Computed values

r2SCAN+D3(BJ) gives orthorhombic CaCl$_{3}$Cs$_{2}$I in Immm a formation energy from the elements of -2.38 eV per atom.

LDA predicts that ScZrV2P2 in I4mm (remark: doubtful: it includes the strain energy of another functional's geometry) has a formation energy from the elements of -1.21 eV per atom.

r²SCAN gives tetragonal LaNb$_{4}$Ru$_{6}$Y in I4/mmm a formation energy from the elements of -0.30 eV per atom.

r2SCAN-L predicts that CoPtNi2N in P4/mmm (remark: not the ground state; doubtful: it includes the strain energy of another functional's geometry) has a formation energy from the elements of -0.01 eV per atom.

HSE06 predicts that monoclinic AuS$_{2}$Y in P2/m has a formation energy from the elements of -1.41 eV per atom.

r²SCAN predicts that tetragonal BiLuO$_{2}$Y in I4mm has a formation energy from the elements of -2.92 eV per atom.

LDA gives ScAsS4 in P-1 a formation energy from the elements of -0.90 eV per atom.

LDA predicts that hexagonal MoN$_{2}$Zr in P-6m2 has a formation energy from the elements of -1.30 eV per atom.

PBEsol gives tetragonal O$_{5}$Sc$_{2}$Sr$_{2}$ in P4/mmm a formation energy from the elements of -3.22 eV per atom.

r2SCAN+SOC predicts that tetragonal Sc$_{7}$Sn$_{4}$Zr in I-42m has a formation energy from the elements of -0.66 eV per atom.

HSE06 predicts that GdY3O4F4 in Cm has a formation energy from the elements of -4.04 eV per atom.

r2SCAN+SOC gives hexagonal B$_{2}$Ir$_{3}$Sr in P6/mmm a formation energy from the elements of -0.55 eV per atom.

HSE06 predicts that hexagonal AlBCr$_{2}$ in P6$_{3}$/mmc has a formation energy from the elements of 0.34 eV per atom.

LDA gives cubic GeMg$_{3}$N in Pm-3m a formation energy from the elements of -0.58 eV per atom.

LDA gives hexagonal CoHfP in P-62m (remark: doubtful: it includes the strain energy of another functional's geometry) a formation energy from the elements of -1.16 eV per atom.

LDA predicts that tetragonal LiPd$_{6}$Pt$_{4}$Zn in I4/mmm (remark: doubtful: it includes the strain energy of another functional's geometry) has a formation energy from the elements of -0.19 eV per atom.

r2SCAN+SOC gives trigonal N$_{3}$TaV$_{2}$ in P31m a formation energy from the elements of -0.93 eV per atom.

MACE-MPA-0+D3(BJ) (machine-learned potential) gives CaSnO3 in Imma a formation energy from the elements of -2.51 eV per atom.

HSE06 predicts that tetragonal Al$_{2}$Se$_{4}$Zn in P-42m (remark: doubtful: it includes the strain energy of another functional's geometry) has a formation energy from the elements of -0.98 eV per atom.

PBEsol predicts that orthorhombic HgS$_{2}$Se$_{2}$Zn$_{3}$ in Pmm2 has a formation energy from the elements of -0.59 eV per atom.

rVV10 gives trigonal Au$_{2}$InPdSb in P3m1 a formation energy from the elements of -0.12 eV per atom.

MS-PBEl gives trigonal S$_{3}$SeSnV in P3m1 (remark: doubtful: it includes the strain energy of another functional's geometry) a formation energy from the elements of -0.46 eV per atom.

rev-vdW-DF2 gives orthorhombic AlAuCaMg in Cmc2$_{1}$ (remark: doubtful: it includes the strain energy of another functional's geometry) a formation energy from the elements of -0.57 eV per atom.

LDA gives tetragonal AgCd$_{2}$InS$_{4}$ in I-42m a formation energy from the elements of -0.59 eV per atom.